Computed values

With r2SCAN on HSE06 geometries, we obtain for a Ca substitutional on Al in aluminium nitride (charge 0, spin 1/2, about Cs symmetry, nucleus: Al with 4 N at 1.86 to 1.90 Å, 1.9 Å from the atom with the most spin, mean of 2 alike) an e²qQ/h of ²⁷Al of 5.51 MHz and a net spin within the atom's Voronoi cell of -0.006 electrons.